Calculated properties

Calculations on calcium cobalt nickel oxide (Ca4CoNi3O4) (Fmmm) with HSE06 (remark: doubtful: it includes the strain energy of another functional's geometry) yield an energy of mixing from CaNiO and CaCoO in the P42/mmc structure of -4.458 meV/atom.